First-principles data

Hole-type charge carriers in ordered GeSe₀.₈S₀.₂ (space group No. 12) was studied in HSE06 + spin-orbit coupling, where its peak thermoelectric power factor per relaxation time at room temperature equals 6.4 ×10¹⁰ W/(m K² s), its peak thermoelectric power factor per relaxation time at 600 K equals 38 ×10¹⁰ W/(m K² s) and its peak thermoelectric power factor per relaxation time at 900 K equals 90 ×10¹⁰ W/(m K² s).
Within r2SCAN + spin-orbit coupling, mobile electrons in SrZnTeO₅ (space group No. 15) is found to have a peak thermoelectric power factor per relaxation time at room temperature of 2.5 ×10¹⁰ W/(m K² s), a peak thermoelectric power factor per relaxation time at 600 K of 6.8 ×10¹⁰ W/(m K² s) and a peak thermoelectric power factor per relaxation time at 900 K of 12 ×10¹⁰ W/(m K² s).
Within HSE06 + spin-orbit coupling, mobile electrons in NbP₂ (space group No. 12) is found to have a peak thermoelectric power factor per relaxation time at room temperature of 5.9 ×10¹⁰ W/(m K² s), a peak thermoelectric power factor per relaxation time at 600 K of 18 ×10¹⁰ W/(m K² s) and a peak thermoelectric power factor per relaxation time at 900 K of 32 ×10¹⁰ W/(m K² s).
Within r2SCAN + spin-orbit coupling, mobile electrons in Ca₃InP₃ (space group No. 62) is found to have a peak thermoelectric power factor per relaxation time at room temperature of 5.5 ×10¹⁰ W/(m K² s), a peak thermoelectric power factor per relaxation time at 600 K of 16 ×10¹⁰ W/(m K² s) and a peak thermoelectric power factor per relaxation time at 900 K of 25 ×10¹⁰ W/(m K² s).
Within r2SCAN + spin-orbit coupling, hole-type charge carriers in RhAsS₄ (space group No. 12) (remark: The undoped crystal's own electrons and holes change the coefficient by 10 μV/K or more up to 10¹⁹ per cm³ at 900 K, and the second set's often at heavier doping and lower temperature too. Those values hang on the gap, and on giving electrons and holes the same relaxation time. r2SCAN usually makes a gap too narrow. HSE06 gives these bands a gap of 1.41 eV) is found to have a peak thermoelectric power factor per relaxation time at room temperature of 37 ×10¹⁰ W/(m K² s), a peak thermoelectric power factor per relaxation time at 600 K of 65 ×10¹⁰ W/(m K² s) and a peak thermoelectric power factor per relaxation time at 900 K of 79 ×10¹⁰ W/(m K² s).
Hole-type charge carriers in AgZnPS₄ (space group No. 33) was studied in r2SCAN + spin-orbit coupling, where its peak thermoelectric power factor per relaxation time at room temperature equals 9.5 ×10¹⁰ W/(m K² s), its peak thermoelectric power factor per relaxation time at 600 K equals 16 ×10¹⁰ W/(m K² s) and its peak thermoelectric power factor per relaxation time at 900 K equals 20 ×10¹⁰ W/(m K² s).
Within HSE06 + spin-orbit coupling, hole-type charge carriers in TeSeO₄ (space group No. 9) is found to have a peak thermoelectric power factor per relaxation time at room temperature of 18 ×10¹⁰ W/(m K² s), a peak thermoelectric power factor per relaxation time at 600 K of 29 ×10¹⁰ W/(m K² s) and a peak thermoelectric power factor per relaxation time at 900 K of 37 ×10¹⁰ W/(m K² s).
Within r2SCAN + spin-orbit coupling, hole-type charge carriers in ordered Hg₀.₅Cd₀.₅Te (space group No. 31) (remark: The undoped crystal's own electrons and holes change the coefficient by 10 μV/K or more up to 10¹⁸ per cm³ at 300 K, up to 10¹⁹ at 600 K and up to 10²⁰ at 900 K, and the second set's often at heavier doping and lower temperature too. Those values, of which some even have their sign reversed, hang on the gap, and on giving electrons and holes the same relaxation time. r2SCAN usually makes a gap too narrow. HSE06 gives these bands a gap of 0.45 eV) is found to have a peak thermoelectric power factor per relaxation time at room temperature of 4.1 ×10¹⁰ W/(m K² s), a peak thermoelectric power factor per relaxation time at 600 K of 12 ×10¹⁰ W/(m K² s) and a peak thermoelectric power factor per relaxation time at 900 K of 22 ×10¹⁰ W/(m K² s).
Mobile electrons in bowieite (Rh₂S₃) was studied in r2SCAN + spin-orbit coupling (remark: The undoped crystal's own electrons and holes change the coefficient by 10 μV/K or more up to 10¹⁹ per cm³ at 600 K and up to 10²⁰ at 900 K, and the second set's often at heavier doping and lower temperature too. Those values, of which some even have their sign reversed, hang on the gap, and on giving electrons and holes the same relaxation time. r2SCAN usually makes a gap too narrow. HSE06 gives these bands a gap of 1.15 eV), where its peak thermoelectric power factor per relaxation time at room temperature equals 20 ×10¹⁰ W/(m K² s), its peak thermoelectric power factor per relaxation time at 600 K equals 48 ×10¹⁰ W/(m K² s) and its peak thermoelectric power factor per relaxation time at 900 K equals 67 ×10¹⁰ W/(m K² s).
Hole-type charge carriers in Sr₂BiVO₆ (space group No. 36) was studied in r2SCAN + spin-orbit coupling, where its peak thermoelectric power factor per relaxation time at room temperature equals 8.5 ×10¹⁰ W/(m K² s), its peak thermoelectric power factor per relaxation time at 600 K equals 13 ×10¹⁰ W/(m K² s) and its peak thermoelectric power factor per relaxation time at 900 K equals 16 ×10¹⁰ W/(m K² s).
Within HSE06 + spin-orbit coupling, mobile electrons in Ag₂SnTe₂S (space group No. 36) is found to have a (S²σ/τ)_max at room temperature subject to abs(S) ≥ 100 μV/K of 1.2 ×10¹⁰ W/(m K² s) and a (S²σ/τ)_max at T = 600 K subject to abs(S) ≥ 100 μV/K of 3.4 ×10¹⁰ W/(m K² s).
Within HSE06 + spin-orbit coupling, mobile electrons in AgTaO(SeO₃)₂ (space group No. 63) is found to have a peak thermoelectric power factor per relaxation time at room temperature of 13 ×10¹⁰ W/(m K² s), a peak thermoelectric power factor per relaxation time at 600 K of 22 ×10¹⁰ W/(m K² s) and a peak thermoelectric power factor per relaxation time at 900 K of 33 ×10¹⁰ W/(m K² s).